- V_O + F near the Al$_2$O$_3$/In$_{0.5}$Ga$_{0.5}$As(110) interface, in amorphous Al$_2$O$_3$ on top of In$_{0.5}$Ga$_{0.5}$As(110), 0.3 Å away from their boundary, interface 1: HSE06 (remark: one site in one model; includes a wider rearrangement of the stack; the carrier is trapped on other atoms nearby; not checked against measurements) E$_{bind}$ of F (isolated-atom reference, positive = stable against loss of the atom), same charge +1 with and without the atom 4.58 eV
- F-decorated O vacancy near the interface of amorphous HfO$_2$ on amorphous Al$_2$O$_3$, 0.9 Å into the a-HfO$_2$ from interface 1: HISS (remark: one site in one model; a nearby site is lower; a lower state of another sort isn't counted; not checked against measurements) E$_{bind}$ of F (isolated-atom reference, positive = stable against loss of the atom), same charge +1 with and without the atom 7.43 eV
- a Ge dangling bond (backed by two Si and one Ge) with added F near the interface of SiO2 on relaxed Si0.75Ge0.25(001), 1.4 Å into the Si0.75Ge0.25 from interface 1: r2SCAN (remark: one site in one model; the site was built around H, so may be tight; a lower structure may be missing; not checked against measurements) E$_{bind}$ of F (isolated-atom reference, positive = stable against loss of the atom), same charge 0 with and without the atom 4.66 eV, binding energy with respect to free atomic fluorine (positive if favorable) for a Fermi level at the Si$_{0.75}$Ge$_{0.25}$ valence band edge 4.66 eV, F binding energy relative to the gas-phase atom (positive when bound, E$_F$ midway between the VBM and CBM of Si$_{0.75}$Ge$_{0.25}$) 4.66 eV, binding energy relative to an isolated F atom with the Fermi level at the conduction band minimum of Si$_{0.75}$Ge$_{0.25}$ (positive = bound) 4.53 eV
- F-decorated V_O near the interface of Hf$_{0.5}$Zr$_{0.5}$O$_2$/SiO$_2$/Si(001), 0.1 Å into the amorphous SiO2 from interface 2, the first interface of SiO2 with Hf0.5Zr0.5O2: r2SCAN (remark: one site in one model; not checked against measurements) E$_{bind}$ of F (isolated-atom reference, positive = stable against loss of the atom), same charge +1 with and without the atom 7.13 eV, binding energy relative to an isolated F atom with the Fermi level at the Si valence band maximum (positive = bound) 6.47 eV, energy gained on binding a free fluorine atom when the Fermi level lies at silicon mid-gap 6.85 eV, binding energy relative to an isolated F atom with the Fermi level at the Si conduction band minimum (positive = bound) 7.12 eV
- a regular Si-Si bond with added F near the interface of SiO2 on relaxed Si0.5Ge0.5(001), 0.7 Å into the Si0.5Ge0.5 from interface 2: r2SCAN (remark: one site in one model; not checked against measurements) E$_{bind}$ of F (isolated-atom reference, positive = stable against loss of the atom), same charge 0 with and without the atom 3.81 eV, binding energy with respect to free atomic fluorine (positive if favorable) for a Fermi level at the Si$_{0.5}$Ge$_{0.5}$ valence band edge 3.99 eV
- F-decorated O vacancy near the interface of amorphous ZrO$_2$ on amorphous Al$_2$O$_3$, 0.1 Å into the a-Al$_2$O$_3$ from interface 1: r2SCAN (remark: one site in one model; includes a wider rearrangement of the stack; a lower structure may be missing; not checked against measurements) E$_{bind}$ of F (isolated-atom reference, positive = stable against loss of the atom), same charge +2 with and without the atom 3.32 eV, E$_b$(F) at E$_F$ = E$_V$ of a-ZrO$_2$ (vs. free F atom, E$_b$ > 0 means bound) 3.42 eV, binding energy of F relative to a free F atom (positive if bound), Fermi level at midgap of amorphous ZrO$_2$ 5.42 eV
- an O vacancy with added F near the interface of amorphous HfO2 on amorphous SiO2, 5.5 Å into the amorphous HfO2 from interface 1: r2SCAN (remark: one site in one model; not checked against measurements) E$_{bind}$ of F (isolated-atom reference, positive = stable against loss of the atom), same charge +1 with and without the atom 7.07 eV, energy gain on capture of a free F atom (positive if bound), Fermi level at the a-HfO$_2$ conduction band minimum 6.24 eV
- near-interface N vacancy with incorporated F in the Si$_3$N$_4$/Si(001) stack, 2.1 Å into the a-Si$_3$N$_4$ from interface 1: HSE06 (remark: one site in one model; a lower state of another sort isn't counted; includes a wider rearrangement of the stack; the defect moves or rebonds away from this site; not checked against measurements) binding energy relative to an isolated F atom with the Fermi level at the Si valence band maximum (positive = bound) 7.04 eV, energy gained on binding a free fluorine atom when the Fermi level lies at silicon mid-gap 7.61 eV